Calculated properties

| Compound | Symmetry | System | Functional | Remark | Result |
|---|---|---|---|---|---|
| ordered PtS0.8Se1.2 | P3m1 | neutral Se antisite on the Pt site (site 2 of 5), 60 atoms per supercell | r2SCAN+rVV10 | - | calculated E_gap (HOMO-LUMO) 0.094 eV |
| Tl2HgSiSe4 | I-42m | neutral Si antisite on the Hg site, 32 atoms per supercell | DFT-PBEsol | - | calculated E_gap (HOMO-LUMO) 0.170 eV; calculated largest gap near EF 0.315 eV |
| In2GeTe | I-42d | Sb atom occupying a Ge lattice site, 1 in every 8 substituted | MS-PBEl | - | calculated E_gap (HOMO-LUMO) 0.000 eV |
| In3Al2NP4 | Cm | Sn atom occupying a P lattice site (next to 1 Al and 3 In), 1 in every 12 substituted | DFT-PBEsol | - | calculated E_gap (HOMO-LUMO) 0.000 eV |
| D019 trititanium aluminide | - | neutral Al antisite on the Ti site, 24 atoms per supercell | DFT-PBEsol | - | calculated E_gap (HOMO-LUMO) 0.000 eV |
| SrAg2SnS3Se | P1 | In atom occupying a Sn lattice site, 1 in every 4 substituted | DFT-PBEsol | - | calculated E_gap (HOMO-LUMO) 0.000 eV |
| ordered Ga0.875Al0.125P0.5As0.5 | R3m | neutral As vacancy defect (site 1 of 4), 48 atoms per supercell | DFT-HSE06 | - | calculated E_gap (HOMO-LUMO) 0.000 eV |
| Hg4SeTe3 | P-4m2 | P substituting for Se, 1 in 4 | DFT-PBEsol | - | calculated E_gap (HOMO-LUMO) 0.000 eV |
| ZrTi2N2O3 | C2/m | C atom occupying a N lattice site (next to 4 Ti), 1 in every 12 substituted | DFT-r2SCAN | - | calculated E_gap (HOMO-LUMO) 0.684 eV |
| Sr2Sb | I4/mmm | Sn atom occupying a Sb lattice site, 1 in every 10 substituted | DFT (LDA) | - | calculated E_gap (HOMO-LUMO) 0.000 eV |
| H2FePO5 | C2/c | N atom occupying an O lattice site (next to 2 H), 10% N substitution | DFT-r2SCAN | not the ground state | calculated E_gap (HOMO-LUMO) 0.130 eV |
| cubic indium nitride | - | Sb atom occupying an In lattice site, 1 in every 16 substituted | DFT-PBEsol | - | calculated E_gap (HOMO-LUMO) 0.081 eV |
| Na2ZrTeO6 | R-3 | V substituting for Zr, 1 in 4 | DFT-HSE06 | - | calculated E_gap (HOMO-LUMO) 2.787 eV; net spin magnetic moment per cell 1 Bohr magnetons; maximum site-projected spin moment 0.986 Bohr magnetons |
| InGaAl2N4 | P-42c | neutral Al vacancy (site 1 of 2), 32-atom cell | DFT-HSE06 | - | calculated E_gap (HOMO-LUMO) 0.663 eV; net spin magnetic moment per cell 3 Bohr magnetons; maximum site-projected spin moment 0.499 Bohr magnetons |
| Ga4Al3P3Sb4 | R3m | Si atom occupying a P lattice site (site 3 of 3), 16.7% Si substitution | optB88-vdW | - | calculated E_gap (HOMO-LUMO) 0.000 eV |
| BaP2O4H4 | Ccce | Cl atom occupying an O lattice site, 1 in every 16 substituted | HSE06+D3(BJ) | - | calculated E_gap (HOMO-LUMO) 2.334 eV; net spin magnetic moment per cell 1 Bohr magnetons; maximum site-projected spin moment 0.153 Bohr magnetons |
| cubic magnesium germanide | - | S atom occupying a Ge lattice site, 12.5% S substitution | DFT-HSE06 | - | calculated E_gap (HOMO-LUMO) 0.000 eV; maximum site-projected spin moment 0.000 Bohr magnetons |
| InSeO3F | P21/m | H atom occupying an O lattice site (2-fold site), 1 in every 12 substituted | r2SCAN+D3(BJ)-ATM | - | calculated E_gap (HOMO-LUMO) 1.021 eV |
| TiVCl6 | C2/m | - | rVV10 | - | calculated E_gap (HOMO-LUMO) 0.132 eV |
| Li2GeZrSe4 | P2/m | Sb substituting for Se (next to 1 Ge, 3 Li and 2 Zr), 1 in 16 | vdW-DF3-opt2 | - | calculated E_gap (HOMO-LUMO) 0.000 eV |
| In3N2P | P1 | - | DFT-HSE06 | - | calculated E_gap (HOMO-LUMO) 0.028 eV |
| Ba2UCuO6 | I4/m | S atom occupying an O lattice site (4-fold site), 1 in every 18 substituted | DFT-PBEsol | doubtful: the moment doesn't fit the electron count, so bands are partly filled on this k-mesh | calculated E_gap (HOMO-LUMO) 0.000 eV; calculated largest gap near EF 0.322 eV |
| Ti2NbVO8 | Immm | Zr substituting for Ti, 1 in 8 | r2SCAN0 | - | calculated E_gap (HOMO-LUMO) 3.442 eV; net spin magnetic moment per cell 8 Bohr magnetons; maximum site-projected spin moment 1.645 Bohr magnetons |
| Zn3Si3WO12 | R3 | Ga substituting for Si, 1 in 6 | WC | - | calculated E_gap (HOMO-LUMO) 0.933 eV |